Computed values

When an Ir interstitial defect (Ir$_{i}$) in beta-Si$_3$N$_4$ (spin magnetic moments of 2 and 1 μB in charge states +1 and 0, respectively) is calculated with DFT (r2SCAN) (remark: other motions may carry the capture; such barriers missed their lab check, and real ones can be far lower), the Marcus barrier height for electron trapping at the defect with charge +1 is 0.27 eV.

When Pt on Si's site in diamond cubic Si (Fd-3m) (net spin 0 μB at charge 0 and 1 μB at charge -1) is calculated with HISS (remark: the spin is unsure; other motions may carry the capture; the carrier changes its orbital on the way; such barriers missed their lab check, and real ones can be far lower), the nonradiative hole capture barrier in the Marcus approximation, charge state -1 before capture is 1.26 eV.

We ran DD-r²SCAN on the O–H complex (O$_{i}$–H$_{i}$) in quartz (SiO$_2$) (P3$_2$21) (total magnetization (μB): 0 for q = +1, 1 for q = 0, metastable minimum for q = 0) (remark: a lower electronic state was found; one vibration describes it poorly; such barriers missed their lab check, and real ones can be far lower) and found that its Marcus barrier height for electron trapping at the defect with charge +1 is 0.21 eV, its hole capture barrier E$_b$ (classical, CCD, initial charge state q = 0) is 0.04 eV and its nonradiative hole capture barrier in the Marcus approximation, charge state 0 before capture is 0.09 eV.

When Rh at the Si position (Rh$_{Si}$) in zinc blende Si$_{0.5}$Ge$_{0.5}$ (F$\bar{4}$3m) (ordered-alloy cell, N↑ − N↓ equivalent to 0 μB with defect charge +1 and 1 μB with defect charge 0) is calculated with HISS (remark: the same atoms are lower as another defect; such barriers missed their lab check, and real ones can be far lower), the Marcus barrier height for electron trapping at the defect with charge +1 is 0.57 eV and the nonradiative hole capture barrier in the Marcus approximation, charge state 0 before capture is 0.27 eV.

We ran DFT (r2SCAN) on As at the O position (As$_{O}$) in beta-Ga$_2$O$_3$ (O site with Ga coordination number 3 and average bond distance 1.87 Å, supercell moment 0 μB for charge +1, 1 μB for charge 0, metastable atomic arrangement for charge 0) (remark: one charge is never the lowest (negative U); the host also self-traps holes; from an extrapolated curve; such barriers missed their lab check, and real ones can be far lower) and found that its nonradiative hole capture barrier in the Marcus approximation, charge state 0 before capture is 0.23 eV.

We ran HISS on S at the O position (S$_{O}$) in c-In$_2$O$_3$ (spin magnetic moments of 1 and 0 μB in charge states +1 and 0, respectively) (remark: one charge is never the lowest (negative U); the host also self-traps holes; such barriers missed their lab check, and real ones can be far lower) and found that its nonradiative hole capture barrier in the Marcus approximation, charge state 0 before capture is 0.00 eV.

When Co on Hf's site in HfZrO4 (Pc) (net spin 4 μB at charge +1 and 5 μB at charge 0, in a metastable form at charge +1) is calculated with DFT (r2SCAN) (remark: the same atoms are lower as another defect; may be a broken-symmetry spin state; a lower electronic state was found; the spin is unsure; the host also self-traps holes; from an extrapolated curve; such barriers missed their lab check, and real ones can be far lower), the nonradiative hole capture barrier in the Marcus approximation, charge state 0 before capture is 0.11 eV.

When Ir at the Ga position (Ir$_{Ga}$) in CuAu-I ordered In$_{0.5}$Ga$_{0.5}$As (spin magnetic moments of 1 and 2 μB in charge states +1 and 0, respectively) is calculated with HISS (remark: the spin is unsure; such barriers missed their lab check, and real ones can be far lower), the Marcus barrier height for electron trapping at the defect with charge +1 is 0.19 eV and the nonradiative hole capture barrier in the Marcus approximation, charge state 0 before capture is 0.06 eV.

We ran HISS on a N-on-Ga antisite (N$_{Ga}$) in hexagonal GaN (spin magnetic moments of 1 and 0 μB in charge states +1 and 0, respectively) (remark: the carrier moves to other atoms on the way, and a lower barrier may exist; such barriers missed their lab check, and real ones can be far lower) and found that its nonradiative hole capture barrier in the Marcus approximation, charge state 0 before capture is 0.73 eV.

We ran hybrid DFT (HSE06) on a Ga-vacancy complex (V$_{Ge}$–Ga$_{Ge}$) in diamond-cubic Ge (Fd$\bar{3}$m) (spin magnetic moments of 0 and 1 μB in charge states -1 and -2, respectively) (remark: the spin is unsure; other motions may carry the capture; depends on the cell's size; such barriers missed their lab check, and real ones can be far lower) and found that its nonradiative hole capture barrier in the Marcus approximation, charge state -2 before capture is 0.65 eV.

We ran DD-r²SCAN on the H–Zn complex (H$_{i}$–Zn$_{Ga}$) in monoclinic InGaZnO$_4$ (P2/m) (ordered cations, spin moment of 1 μB in the +1 charge state and 0 μB in the 0 charge state) (remark: from an extrapolated curve; such barriers missed their lab check, and real ones can be far lower) and found that its Marcus barrier height for electron trapping at the defect with charge +1 is 1.16 eV, its hole capture barrier E$_b$ (classical, CCD, initial charge state q = 0) is 0.01 eV and its nonradiative hole capture barrier in the Marcus approximation, charge state 0 before capture is 0.02 eV.

When the vacancy–B complex (V$_{C}$–B$_{Si}$) in 4H-SiC (on the hexagonal site of C and the quasi-cubic site of Si, magnetic moment 0 μB at charge +1 and 1 μB at charge 0, metastable configuration at charge +1) is calculated with HISS (remark: such barriers missed their lab check, and real ones can be far lower), the Marcus barrier height for electron trapping at the defect with charge +1 is 0.24 eV, the hole capture barrier E$_b$ (classical, CCD, initial charge state q = 0) is 2.38 eV and the nonradiative hole capture barrier in the Marcus approximation, charge state 0 before capture is 1.69 eV.